DFT results

Within DFT-LDA, ScAuCuGa in #216 (remark: doubtful: it includes the strain energy of another functional's geometry) is found to have a formation energy of -0.5 eV atom⁻¹.

Zr4NbC2N3 in R3m was studied in r2SCAN meta-GGA, where its formation energy equals -1.5 eV atom⁻¹.

Pd5Sn in R32 was studied in SevenNet-l3i5 (machine-learned potential), where its formation energy equals -0.4 eV atom⁻¹.

YZrPSe in R3m was studied in DFT (PBEsol), where its formation energy equals -1.6 eV atom⁻¹.